Formula  System  Functional  Remark  Result
interstitial H in non-crystalline In-Zn oxide of metal ratio In:Zn = 5:1  charge +1, as a hydroxyl whose O is bonded to In at 2.18 Å, In at 2.19 Å, In at 2.32 Å, with the next O 1.77 Å from H  DFT (r2SCAN)  a learned potential made the glass; this method's wavenumbers just missed their lab check  O-H stretching mode frequency (harmonic) 3387 cm-1; O–H bond length 0.983 angstrom; H Bader charge 0.59 e
clean c-TaN(100) with a distorted structure  N atom (bonded to 2 C and Si, and to Ta of the surface) of intact adsorbed SiMe3(NMe2), coverage 0.65 per nm²  PBEsol ΔSCF on r2SCAN+rVV10 geometries  not checked against measurements; the thin slab distorts; the surface is metastable, as it has a lower form; the slab is probably too thin, so it may be 0.4 eV off; at best metastable, as a reacted form is lower; the hole is probably overscreened in this small cell  shift in nitrogen 1s binding energy, after adding the work function of the surface without adsorbate, from that of N bonded to 2 C and one Si in N,N-dimethyltrimethylsilylamine vapour 0.31 eV
surface step cyclo[CH2CH2CH2CH2CH2CH2CH2CH2]* → cyclo[CH2CH2CH2CH2CH2CH2CH2CH]* + H* on the Al-terminated θ-CuAl2(001) surface  -  RPBE//rev-vdW-DF2  -  E_TS − E(gas-phase reactant) 1.92 eV
non-crystalline InGaZnO4 formed by cooling at 270 kelvin per picosecond  Zn atom (neighbours O at 1.89, 1.91, 1.93 and 2.08 Å; nearest metal Ga at 2.78 Å; 4.06 Å from the defect) at an O vacancy (charge +1; the missing O was bonded to 2 In and 1 Ga; nearest metals Ga at 1.8 Å, In at 2.0 Å, In at 2.5 Å, Ga at 3.5 Å and In at 3.5 Å)  HSE06 on r2SCAN geometries  not checked against measurements; a learned potential made the glass; the isotropic part lacks core polarization; this form is never the stable one in HSE06  ⁶⁷Zn isotropic hf coupling 9.5 MHz; smallest-magnitude principal value of the ⁶⁷Zn hyperfine tensor 8.8 MHz; ⁶⁷Zn hyperfine coupling A_yy (intermediate-magnitude principal value) 8.9 MHz; ⁶⁷Zn hyperfine coupling A_zz (largest-magnitude principal value) 10.8 MHz
gaseous IrCl3Br⁺  singlet, cation of: bromotrichloroiridium  ωB97M-V//ωB97X-D3(BJ)  -  triplet energy relative to the singlet (without ZPE) 0.45 eV
hydroxylated monoclinic ZrO2(-111) with 4.5 bridging OH nm⁻²  reaction Ru(chd)(CO)3 → Ru(chd)(CO)2* + CO (Ru(chd)(CO)3 = tricarbonyl(1,3-cyclohexadiene)ruthenium), 1.33 nm² cell  optB88-vdW//r2SCAN+rVV10  not checked against measurements  adsorbed-product state energy with respect to the isolated reactants -0.11 eV; net reaction energy with reactants and products at infinite separation 0.23 eV; energy required to desorb the gaseous product 0.34 eV
aqueous [Ru(C3H6NO2)(H2O)4]²⁺  octahedral, doublet, ligand bound by 1 amine N and 1 carboxyl O; ligand, in any protonation state: β-alaninate  ωB97M-V/SMD//B3LYP-D4 with no outer waters  -  Ru–O(carboxyl) Wiberg bond index 0.56; Ru–N(amine) Wiberg bond index 0.50; Ru–O_w Wiberg bond index (min) 0.26; largest Ru–O(water) Wiberg bond index 0.38
Al(CH3)3Cl(a) → Al(CH3)3(a) + Cl(a) on the W(110) facet  -  optB88-vdW//rev-vdW-DF2  this method puts whole depositions too far uphill; a bond is so stretched that an adsorbate may be little more than its pieces  reaction energy E_rxn, non-interacting separate adsorbates 0.07 eV
dried amorphous SiO2, with strained, exposed Si and 1.4 free OH per nm²  P atom (in C4H10O3P; bonded to 3 O and C) of reacted BuPO3H2 (split into C4H10O3P (on Si) and H (on O)), coverage 0.69 per nm²  PBEsol ΔSCF on r2SCAN+rVV10 geometries  its lab check passed, but had no case like this; one small patch, and a learned potential made the glass; the surface is metastable, as it has a lower form; other products may be lower  P 2p3/2 core-electron binding energy (CEBE) from the adsorbate-free substrate's vacuum level on a scale anchored to one measured line 139.38 eV
amorphous HfO2 with 6.7×10¹⁴ OH/cm²  (cyclopentadienyl)tris(dimethylamido)hafnium adsorbed on a full inhibitor layer of butylamine (bound by BuNH2 + OH* → C4H10N* + H2O; 4.2 per nm²), less one molecule per cell,, 1.19 nm² cell  transition-state theory on r2SCAN+rVV10  not checked against measurements; one patch of a glass that a learned potential made; with estimated vibrations  Arrhenius activation energy for molecular desorption (250 °C) 0.70 eV; log10 of the prefactor of molecular desorption in s⁻¹ at 250 °C 19.1; log10 of the first-order rate constant for molecular desorption in s⁻¹ at 150 °C 10.7; log10 of the first-order rate constant for molecular desorption in s⁻¹ at 250 °C 12.4
bare silicon (001) wafer surface, 2×1 reconstructed  reaction SbH3(g) → SbH2* + H* (dissociative adsorption; SbH2 goes to the Si atom and H to the Ge atom) at the two atoms of one dimer (bare Si and bare Ge), 2.36 nm² cell  RPBE//r2SCAN+rVV10  not checked against measurements  adsorption energy of the reactant before it reacts (negative values mean binding) -0.41 eV; E(product) − E(separated reactants) -1.47 eV
bare Si(100), with buckled dimers (p(2×2)) versus dried amorphous SiO2, with strained, exposed Si and 1.4 free OH per nm²  initial uptake of SiH3Cl with no inhibitor, precursor at 10 Pa  transition-state theory on optB88-vdW//r2SCAN+rVV10 (no better than guessing on published processes)  r2SCAN+rVV10 missed its lab check on sticking probabilities; first steps on ideal surfaces, not a film's selectivity; one patch of a glass that a learned potential made; the limits are for a further step that takes 1 s or no time; the slab has a lower form; this approach missed its lab check on selectivity  lower bound on log10 S at 400 °C (S being the uptake rate on bare Si divided by that on dried SiO2) 1.1; lower bound on log10 S at 500 °C (S being the uptake rate on bare Si divided by that on dried SiO2) 0.9; lower bound on log10 S at 600 °C (S being the uptake rate on bare Si divided by that on dried SiO2) 0.1; upper bound on the base-10 logarithm of the ratio of the uptake rate on adsorbate-free silicon to that on dried SiO2 at 400 °C 3.3; upper bound on the base-10 logarithm of the ratio of the uptake rate on adsorbate-free silicon to that on dried SiO2 at 500 °C 2.8; upper bound on the base-10 logarithm of the ratio of the uptake rate on adsorbate-free silicon to that on dried SiO2 at 600 °C 1.7